First-principles data

Mn<sub>2</sub>FeOs<sub>2</sub>Ir [Pmma] / r2SCAN / theoretical density: 15.38 g/cm^3 / energy above the lowest-energy combination of other phases: 66 meV atom⁻¹ / cohesive energy E<sub>c</sub>: 5.89 eV per atom / DOS at E<sub>F</sub>: 0.52 per eV per atom
Mg2Cd8Be10Se15S5 [Pc] / r²SCAN+rVV10 / theoretical density: 4.70 g/cm^3 / energy above the lowest-energy combination of other phases: 55 meV atom⁻¹ / cohesive energy E<sub>c</sub>: 3.65 eV per atom